Computed values

Task: estimate the r²SCAN result for CoRhAs in Pnma.
Answer: absorption cross section per particle volume (C_abs/V) for a small sphere immersed in water, 400 to 700 nm 13 μm²/μm³ and absorption cross section per particle volume (C_abs/V) for a small sphere immersed in water, 700 to 1350 nm 5.0 μm²/μm³

Task: estimate the r²SCAN result for Zr4RhCd in P4/mmm.
Answer: Vzz(Rh) -4.92 ×10²¹ V/m², EFG asymmetry parameter η at the Rh site 0.00, Vzz(Cd) -3.95 ×10²¹ V/m² and EFG asymmetry parameter η at the Cd site 0.00

Task: estimate the r²SCAN+rVV10 result for Fr2TlBiI6 in Fm-3m.
Answer: electron effective mass 0.22 m0

Q: What does r²SCAN give for Zr4NbRh3 in P4/mmm?
A: The reflection dip wavelength λ_dip is 420 nm and the reflectance at the dip minimum is 44 %.

Task: estimate the HSE result for ordered InSn0.5Si0.5P2 in Fmm2.
Answer: calculated Eg^SOC 0.00 eV

Q: What does r²SCAN give for LaMgRuIn3 in Pmma?
A: The modulus of elasticity in shear is 35.2 GPa, the Young modulus is 90.6 GPa, the Poisson's coefficient ν is 0.29, the ρ is 7.36 g cm⁻³, the K is 70.2 GPa and the universal anisotropy index A^U is 0.94.

Task: estimate the r²SCAN+rVV10 result for KPCl6 in F-43m.
Answer: calculated lowest direct bandgap 1.44 eV

Task: estimate the r²SCAN result for GaAl5 in P-3m1.
Answer: average volume per atom 16.1 Å^3/atom